Simulation summary

HSE06@PBE gives Cs2FCl (space group R-3m) a theoretical band gap of 6.34 eV.

PBEsol predicts that CO4Si (space group C2221) (-2.4% uniaxial strain along [001]) has an electron effective mass of 0.56 m_e.

LDA predicts that SnGe3Se3Te (space group Pm) (-0.75% uniaxial strain along [010]) (remark: doubtful) has an electron effective mass of 0.22 m_e.

PET-OMAD-S (machine-learned potential) gives In4S5Se (space group C2) (+1% uniaxial strain along [100], other dimensions held) (remark: without LO-TO splitting) a highest zone-center phonon of 321 cm-1.